Simulation summary

[r2SCAN+U] Ba2VO4 (P2_1/c): shear modulus = 33 GPa, elastic modulus = 85 GPa
[r2SCAN+rVV10] AlSbO3S (P-1): mean atomic volume = 15.2 Å3/atom
[r2SCAN] Sr5Sn2Ge (P4/mbm): crystal density = 4.28 g/cm3, energy above the convex hull of competing phases = 7 meV/atom, cohesive energy (E_coh) = 3.16 eV/atom, density of states at the Fermi energy = 0.16 per eV per atom
[r2SCAN] Au2MoO6 (P4_2/mnm), (201)-oriented surface: E_surf = 0.03 J/m^2
[the RPA on the volume (on r2SCAN's orbitals)] AgGaAl2 (R-3m): volume in the random-phase approximation = 16.88 Å3/atom
[r2SCAN+rVV10] Tl2Sb4S (R-3m): shear modulus = 19 GPa, elastic modulus = 46 GPa
[r2SCAN+rVV10] GaCrMoTe4 (Cm): mean atomic volume = 26.0 Å3/atom
[r2SCAN+rVV10] NbMn2C2 (P-3): site magnetic moment (max.) = 2.23 μ_B, magnetic polarization J = 0.90 T, unsigned degree of spin polarisation at EF = 4 %
[PBEsol+DMFT at 600 K with a fixed double counting] ThFeSi3 (I4mm), double counting: fixed, bands: pbesol, kelvin: 600: magnetic-ion PDOS normalized to the total DOS at the poorer DMFT gap edge (0 when the gap is absent or determined by a wide band) = 0.00 %
[r2SCAN+rVV10] YCr2As3 (R-3c) (remark: the magnetic order is undecided): site magnetic moment (max.) = 3.12 μ_B, magnetic polarization J = 0.61 T, unsigned degree of spin polarisation at EF = 78 %, energy change from FM to the most stable non-FM ordering = 4 meV per magnetic atom
[r2SCAN] Cr3CoNiGeC (F-43m), (100)-oriented surface: work function Φ = 3.91 eV
[r2SCAN] HfMoCo4Zn2 (P4/mmm): bulk modulus K = 172 GPa
[r2SCAN] BaSc2Se4 (P2/m), (011) surface: E_surf = 0.47 J/m^2
[PBEsol] Ca3CuNi2N3 (Cccm): bulk modulus K = 111 GPa
[r2SCAN] Er4Mn3Ni13B4 (Amm2) (remark: 4f moments left out): total magnetic moment per atom = 0.00 μ_B/atom
[r2SCAN] Sc3Fe2Ge3 (Cmcm): mean atomic volume = 17.1 Å3/atom
[r2SCAN] Ba3Sn4Ge2 (P-3m1): energy above the convex hull of competing phases = 21 meV/atom, cohesive energy (E_coh) = 3.64 eV/atom
[r2SCAN] Ga2Te3 (gallium sesquitelluride) (Imm2), (112)-oriented surface (remark: may be polar): E_surf = 0.33 J/m^2
[r2SCAN] LiAlS2 (lithium aluminum disulfide) (Pna2_1): crystal density = 2.05 g/cm3, cohesive energy (E_coh) = 4.24 eV/atom
[r2SCAN] B2S (I4_1/amd), (105)-oriented surface: ionization potential (IP) = 4.93 eV
[r2SCAN] VCu3P2 (P21): crystal density = 6.55 g/cm3, energy above the convex hull of competing phases = 59 meV/atom, cohesive energy (E_coh) = 4.16 eV/atom, density of states at the Fermi energy = 0.33 per eV per atom
[r2SCAN] Ba6Hf3TaMoTcO18 (P6_3mc): mean atomic volume = 14.2 Å3/atom
[r2SCAN+rVV10] Mn3CP (Cmcm): mean atomic volume = 10.8 Å3/atom
[r2SCAN] ScZn2Ga (Cm): crystal density = 6.12 g/cm3, energy above the convex hull of competing phases = 48 meV/atom, cohesive energy (E_coh) = 2.88 eV/atom, density of states at the Fermi energy = 0.39 per eV per atom
[r2SCAN] ScFe (Pm-3m): crystal density = 4.92 g/cm3, energy above the convex hull of competing phases = 237 meV/atom, cohesive energy (E_coh) = 4.23 eV/atom, density of states at the Fermi energy = 1.45 per eV per atom
[r2SCAN] Hf2FeC2 (I4/mmm) (remark: the magnetic order is undecided): total magnetic moment per atom = 0.45 μ_B/atom
[r2SCAN+U] InWO4 (Cmmm): crystal density = 8.29 g/cm3, energy above the convex hull of competing phases = -34 meV/atom
[r2SCAN+rVV10] H2Si6CO11 (Cm): total magnetic moment per atom = 0.00 μ_B/atom
[r2SCAN] Li4Ca2MgSi2N6 (C2/m): shear modulus = 90 GPa, elastic modulus = 212 GPa
[G0W0 from r2SCAN] Bi2TeO6 (Cmce): min. Eg^dir (G0W0, r2SCAN start) = 3.21 eV, energy difference between the lowest direct and fundamental quasiparticle gaps (G₀W₀, r²SCAN starting point) = 0.00 eV
[r2SCAN+rVV10] ZnGaTe2I (Cm): crystal density = 5.36 g/cm3, cohesive energy (E_coh) = 2.73 eV/atom
[r2SCAN] Ac5Rh2 (C2/c), (310)-oriented surface: E_surf = 0.74 J/m^2